formula & space group & system & theory & remark & calculated band gap [eV] \\
\hline
AlNb0.65Ta0.35O4 & C2/m & random solid solution & hybrid DFT (HSE06) & - & 5.2 \\
Sc2S2.65Se0.35 & Fddd & random solid solution & hybrid DFT (HSE06) & - & 1.9 \\
ZrO1.875S0.125 & P21/c & random alloy & hybrid DFT (HSE06) & - & 3.5 \\
ε-Fe2N & P-31m & - & DFT (r2SCAN) & - & 0.0 \\
Ca2NiRuO6 & C2/m & - & DFT (r2SCAN) & - & 0.2 \\
Mg0.938V0.062S & Fm-3m & random solid solution & hybrid DFT (HSE06) & - & 3.0 \\
(Y0.25In0.75)2O3 & Ia-3 & random solid solution & hybrid DFT (HSE06) & - & 3.2 \\
TlBr3Cl & P1 & - & r2SCAN+rVV10 & - & 1.4 \\
Cd0.636Ge0.364Se & P63mc & random solid solution & hybrid DFT (HSE06) & The cell didn't keep the structure that is given, since its atoms moved up to 2.4 Å from their sites, so its values are those of a distorted form & 1.5 \\
ZnMo2O4 & Fd-3m & - & r2SCAN+U & - & 2.4 \\
Gd2ZrO5 & Cmcm & - & DFT (r2SCAN) & - & 4.3 \\
W(Te0.6335Se0.3665)2 & P63/mmc & random solid solution & hybrid DFT (HSE06) & - & 1.4 \\
CuIn0.375Ga0.625Se2 & I-42d & random solid solution & hybrid DFT (HSE06) & - & 1.1 \\
FeTiO3 & R-3c & random solid solution & hybrid DFT (HSE06) & - & 1.5 \\
YTi0.875V0.125O3 & Pnma & random solid solution & hybrid DFT (HSE06) & - & 1.4 \\
Zr8C5N3 & R-3m & - & DFT (r2SCAN) & - & 0.0 \\
Zn(Ga0.75Rh0.25)2O4 & Fd-3m & random solid solution & hybrid DFT (HSE06) & - & 3.3 \\
NiFeSe2 & P-4m2 & - & r2SCAN+rVV10 & - & 0.0 \\
Ti6C5O & C2/m & - & DFT (r2SCAN) & - & 0.0 \\
ZnSi0.125Ge0.875N2 & Pna21 & random solid solution & hybrid DFT (HSE06) & - & 3.5 \\
Ni0.667Mn2.333V2O8 & Cmce & random solid solution & hybrid DFT (HSE06) & - & 2.9 \\
pre-perovskite PbTiO3 & - & - & DFT (r2SCAN) & - & 2.6 \\
(La0.25Dy0.75)2O3 & Ia-3 & random solid solution & hybrid DFT (HSE06) & 4f levels left out & 5.2 \\
ScVTe2O8 & P21/c & - & r2SCAN+rVV10 & - & 3.0 \\
BaZr2F10 & C2/c & - & DFT (r2SCAN) & - & 6.8 \\
La0.5Sc0.5VO4 & I41/amd & random solid solution & hybrid DFT (HSE06) & - & 4.2 \\
Ca2CrN3 & P-1 & - & DFT (r2SCAN) & - & 1.0 \\
TlSe-type In0.5Ga0.5Te & I4/mcm & - & r2SCAN+rVV10 & - & 0.0 \\
Mg2Si5N8 & Cc & - & DFT (r2SCAN) & - & 3.9 \\
Pb0.756Mg0.244Se & Fm-3m & random alloy & hybrid DFT (HSE06) & - & 1.4 \\
GaSeS (S content 89.6%) & P63/mmc & random solid solution & hybrid DFT (HSE06) & - & 2.3 \\
YCr0.25P0.75O4 & I41/amd & random solid solution & hybrid DFT (HSE06) & - & 2.4 \\